{"compound": "Au₃ZnAl₂", "space_group": "P4/mmm, No. 123", "method": "r²SCAN+rVV10", "DOS near E_F (about ±0.2 eV) [states/eV per atom]": 0.250}
{"compound": "Ru3Pt2Ni", "space_group": "P4/mmm", "method": "optB86b-vdW", "DOS near E_F (about ±0.2 eV) [states/eV per atom]": 1.341}
{"compound": "Ga5N2As3", "space_group": "R3m", "system": "on the lattice of Ga5N2P3", "method": "DFT-PBEsol", "DOS near E_F (about ±0.2 eV) [states/eV per atom]": 0.059}
{"compound": "Co₂RuSn", "space_group": "Fm-3m, No. 225", "method": "r²SCAN+rVV10", "DOS near E_F (about ±0.2 eV) [states/eV per atom]": 0.578, "average v_F [10⁵ m/s]": 4.789, "spin polarization ratio near the Fermi energy [%]": -38.52, "maximum local spin moment [Bohr magnetons]": 1.744}
{"compound": "Cu₃AsTe₂Se₂", "space_group": "C2, No. 5", "system": "under uniaxial strain of +3% in the [001] direction", "method": "HSEsol+SOC", "DOS near E_F (about ±0.2 eV) [states/eV per atom]": 0.028, "strain-induced change in total energy [meV atom⁻¹]": 3.095, "axial stress under uniaxial loading (tensile positive) [GPa]": 1.445}
{"compound": "Ta₂RuN", "space_group": "P-6m2, No. 187", "method": "HSEsol", "DOS near E_F (about ±0.2 eV) [states/eV per atom]": 0.728, "average v_F [10⁵ m/s]": 3.339}
{"compound": "TaRuAl", "space_group": "P-62m, No. 189", "method": "r²SCAN+rVV10", "DOS near E_F (about ±0.2 eV) [states/eV per atom]": 0.386}
{"compound": "RhPdZnGe", "space_group": "P4mm", "method": "WC", "DOS near E_F (about ±0.2 eV) [states/eV per atom]": 0.517, "average v_F [10⁵ m/s]": 3.841}
{"compound": "Mn5SSe3Te", "space_group": "R3m", "method": "DFT-PBEsol", "remark": "not the ground state", "DOS near E_F (about ±0.2 eV) [states/eV per atom]": 0.573, "spin polarization ratio near the Fermi energy [%]": -43.55, "maximum local spin moment [Bohr magnetons]": 4.323}
{"compound": "Sb₃Se₂", "space_group": "R-3m, No. 166", "system": "(0001) biaxial strain, ε = -1.2%", "method": "r²SCAN+SOC", "DOS near E_F (about ±0.2 eV) [states/eV per atom]": 0.582, "strain-induced change in total energy [meV atom⁻¹]": 1.649, "avg. in-plane stress (+ = tension) [GPa]": -0.751}
{"compound": "HfSi7", "space_group": "Fm-3m", "method": "DFT-PBEsol", "DOS near E_F (about ±0.2 eV) [states/eV per atom]": 0.381}
{"compound": "SbAl₃BAs₅", "space_group": "R3m, No. 160", "method": "DFT-PBEsol", "DOS near E_F (about ±0.2 eV) [states/eV per atom]": 0.320}
{"compound": "NiSe₂", "space_group": "P-3m1, No. 164", "method": "rVV10", "DOS near E_F (about ±0.2 eV) [states/eV per atom]": 0.501, "average v_F [10⁵ m/s]": 4.695}
{"compound": "WNbC2", "space_group": "Amm2", "method": "DFT-r2SCAN", "DOS near E_F (about ±0.2 eV) [states/eV per atom]": 0.587}
{"compound": "ZrNiCu₄", "space_group": "F-43m, No. 216", "system": "same cell size and shape as ZrAuCu₄", "method": "r²SCAN-L", "DOS near E_F (about ±0.2 eV) [states/eV per atom]": 0.462}
{"compound": "ZrNi₂Si₂", "space_group": "I4/mmm, No. 139", "method": "DFT-HSE06", "DOS near E_F (about ±0.2 eV) [states/eV per atom]": 0.371}